crystal & theory & remark & electron barrier [eV] & hole barrier [eV] \\
\hline
AlGaSb₂(110)–Nb₃In interface & r2SCAN with HSE06 band edges & this method failed its lab check & 0.57 & 0.27 \\
KNbO₃(100) covered by Zr₃Al₃C₅(0001) & r2SCAN+rVV10 with HSE06 band edges & this method failed a lab check: a barrier's change between two metals on one substrate & 0.01 & 3.28 \\